Computed values

Within PBE+D3(BJ), W3S4Se2 in Cm is found to have a calculated largest Eg near the Fermi energy of 0.868 eV and a calculated occupied-unoccupied gap of 0.868 eV.
Al1 B2 Ga1 N4 in Cm was studied in PBEsol (remark: without LO-TO splitting), where its maximum zone-center phonon frequency (no LO-TO splitting) equals 1016 1/cm.
Within r2SCAN, La3 Nb1 O7 in Cmcm is found to have a formation energy from the elements of -3.65 eV/atom.
Within PBE, the (110) surface of CaSeO3 in Pnma (5.2 Å film) is found to have an E_surf of 0.27 J m⁻².
C substituting for N (site 1 of 6) in InGaAl4N6 in Cm (1 in 24) was studied in PBEsol, where its net spin magnetization integrated over the cell equals 1 μ_B and its maximum atom-resolved spin moment equals 0.325 μ_B.
A neutral Si vacancy (V_Si) in FeB-type HfSi (32-atom cell, Hf-rich) was studied in PBEsol, where its ΔEf equals 1.04 eV.
Within r²SCAN+D3(BJ), zinc-blende AgCl is found to have a maximum phonon frequency at Γ (simulation cell) of 207.2 1/cm.
Within MACE-MPA-0 (machine-learned potential), a neutral In-on-As antisite defect (In_As) in As4 Ga1 In3 in P-43m (32-atom cell, from the pure elements) is found to have a ΔEf of 1.47 eV.